Simulation summary

compound & space group & theory & result \\
\hline
Ag4MnSe4 & I-42m & r²SCAN & site-resolved magnetic moment (Mn) 3.48 μ_B; site-resolved magnetic moment (Se) -0.10 μ_B \\
F6InKNi & P-31c & r2SCAN+U & site-resolved magnetic moment (Ni) 1.75 μ_B \\
CaCo4Zn8 & I4/mmm & r²SCAN & site-resolved magnetic moment (Co) 1.53 μ_B \\
F3V & P2_1/c & r2SCAN+U & site-resolved magnetic moment (V) 1.53 μ_B \\